Calculated properties

We ran r²SCAN on HSE06 geometries on a vacancy of O next to interstitial H in monoclinic ZrO2 (P21/c) (charge -2, spin 1/2, on the O site with 4 Zr at a mean 2.21 Å, about C1 symmetry, nucleus: Zr with 6 O at 2.11 to 2.29 Å, with the most spin) (remark: not checked against measurements) and found that its ⁹¹Zr nuclear quadrupole coupling constant (NQCC) is -29.9 MHz.